Simulation summary

HfZr2MoC4(010) (No. 12), 8.1 Å slab by v2-sregTM -> electron work function 3.46 eV
MgGa2Te4 (I-42m) by MACE-MPA-0 (machine-learned potential) (remark: without LO-TO splitting) -> highest Γ-point phonon frequency 239 cm-1
tetragonal double perovskite barium yttrium tantalate, Ca at the Y position, 1 of 4 replaced by mTASK -> net spin magnetic moment per cell 1 μB, maximum site-projected spin moment 0.066 μB
In2GaP2As(010) (No. 8), 4.1 Å slab by DFT (LDA) -> CBM depth below vacuum 3.63 eV
Sr8PtBi5 (No. 82), neutral Sr-site vacancy (9-fold site), 28-atom simulation cell, with respect to the elemental phases by DFT-r2SCAN (remark: doubtful: a reported test of magnetic order or of stability may not show what is said of it) -> energy of formation 2.71 eV
Nb2Ni(101) (No. 140), 11.4 Å slab by MACE-MPA-0 (machine-learned potential) -> surface energy per unit area 2.23 J/m^2
BaSrMg5Ag5 (No. 47) by BEEF-vdW -> formation energy per atom -0.22 eV/atom
InGaNSb(100) (No. 31), 11.5 Å slab by DFT-PBEsol -> E_vac − E_VBM 4.60 eV
PdAu2Sn4(010) (No. 12), 4.2 Å slab by vdW-DF3-opt2 -> calculated E_g 0.00 eV
CrMoCN(11-20) (No. 164), 5.5 Å slab by PBEsol+DMFT -> maximum long-time d-shell magnetic moment in the paramagnetic phase 1.501 μB, largest instantaneous d-shell magnetic moment 2.387 μB
BaMnFeAs2 (I-4m2) by DFT-r2SCAN (remark: doubtful) -> DOS within ~0.2 eV of E_F 0.573 states/eV per atom, spin polarization around the Fermi energy -4.94 %
Rh2AgSe4 (I41/amd), neutral Ag-on-Rh antisite, 28-atom cell by DFT-PBEsol -> DOS within ~0.4 eV of E_F 0.538 states/eV per atom